Compound	Space group	System	Functional	Remark	Result	observed
Ca2Pb4Te3Se3	Pmmn, #59	2 + 2 superlattice	DFT-r2SCAN	-	harmonic mean of the directional hole effective masses 0.206 m_0	-
tetragonal YC2	I4/mmm, #139	-	DFT-HSE06	doubtful: it includes the strain energy of another functional's geometry	formation enthalpy -0.3 eV atom⁻¹	formation enthalpy -26 kcal/mol (298.15 K)
TbYCuInC	Pmmm, #47	3 + 3 superlattice	DFT-PBEsol	-	magnetic moment 1.2 μB/atom	-
Ta3FeNi	Cmmm	1 + 1 superlattice	DFT-PBEsol	-	formation enthalpy -0.1 eV atom⁻¹	-